Calculated properties

Hf₂Cu₂Sc₂AsS₇ (space group P2₁/m) (pair arrangement: intermediate) was studied in HSE06, where its calculated gap between filled and empty levels equals 0.000 eV. Cd-site Ru in cinnabar cadmium(II) telluride (on 1 of 12 sublattice sites) was studied in PBEsol (remark: doubtful: the moment doesn't fit the electron count, so bands are partly filled on this k-mesh), where its calculated gap between filled and empty levels equals 0.000 eV. Within TPSS, GaIn₂N₃ (space group P31m) is found to have a calculated gap between filled and empty levels of 0.085 eV. Te-site As in Nb₂CSTe (space group P3m1) (on 1 of 7 sublattice sites) was studied in r2SCAN+D3(BJ), where its calculated gap between filled and empty levels equals 0.000 eV. Within DD-r2SCANH, a neutral vacancy on the P sublattice in InPO₄ (indium(III) phosphate) (space group I4₁/amd) (supercell of 36 atoms) is found to have a calculated gap between filled and empty levels of 4.248 eV, a net spin moment of the cell of 1 μB and a largest spin moment on one atom of 0.861 μB. Within HSE06, a neutral vacancy on the P sublattice (site 4 of 8) in Al₃Ga₂In₃P₈ (space group Pm) (supercell of 32 atoms) is found to have a calculated gap between filled and empty levels of 0.000 eV. A neutral S vacancy (site 3 of 4) in Ti2Sn2S5Se3 (space group Cm) (24-atom cell) was studied in r2SCAN, where its calculated gap between filled and empty levels equals 0.000 eV. In substituting for Ni in Rb2CdNiF6 (space group Fm-3m) (1 in 4) was studied in LDA (remark: not the ground state), where its calculated gap between filled and empty levels equals 0.000 eV.